1. Cs2Li2MgZnS4 (C222): r2SCAN V/N 24 Å3/atom
2. CrGaNbVO8 (Cm): HSE06 mean separation ⟨d⟩ between vanadium and its 4 closest neighbors 1.718 Å, mean separation ⟨d⟩ between niobium and its 4 closest neighbors 1.837 Å